DFT results

[DFT (PBEsol)] ScZnInO4 in R3m, (11-20) surface, 5.1 Å film: avg. NN distance rNN = 1.959 angstrom, distance between the top and bottom atomic planes of the slab = 3.512 angstrom, shortest interatomic distance = 1.879 angstrom